According to DFT-HSE06, BeSiS₃ [I-42d] has a theoretical minimum vertical gap between the valence and conduction bands of 3.69 eV.
At the DFT-r2SCAN level, CrN₂ [P-6m2] shows a density ρ of 5.69 g/cm3, a signed distance to the hull of all other phases (positive above) of 254 meV atom⁻¹ and a cohesive energy (E_coh) of 4.68 eV per atom.
At the r²SCAN+rVV10 level, a (0 0 1)-oriented surface of YTlS₄ [I4/mcm] shows a VBM depth below vacuum of 3.80 eV.
According to DFT-HSE06, In4GaP5 [Cmc21] has a theoretical bandgap energy of 1.65 eV. In the lab, Ga0.2In0.8P (alloy, F-43m) shows a band gap of 1.54 eV (single crystal, 300 K, direct, absorption).